Computed values

La2YLuO6 (P3m1), (11-20) surface, 5.7 Å film / PBE (remark: doubtful: the cell's symmetry or starting geometry may have kept it from a lower structure) / surface energy: 1.11 J/m2
orthorhombic SrRuO<sub>3</sub>, (100) facet, 11.0 Å film / PBE (remark: doubtful: it includes the strain energy of another functional's geometry) / surface energy: 1.08 J/m2
SrAuSi3 (I4mm), (100) surface, 6.6 Å film / r2SCAN / surface energy: 0.79 J/m2
SrCu2Sb2 (P4/nmm), (100) surface, 6.8 Å film / MACE-MPA-0 (machine-learned potential) / surface energy: 0.55 J/m2